diamond cubic Si [Fd-3m], Ge on Si's site next to interstitial N, charge -1, C1 symmetry, local vibrational mode: the highest of 2, an asymmetric Si-N-Si stretch; HSE06 at r2SCAN's lattice; harmonic wavenumber for a supercell of 64 lattice sites with single-k-point sampling: 1206 1/cm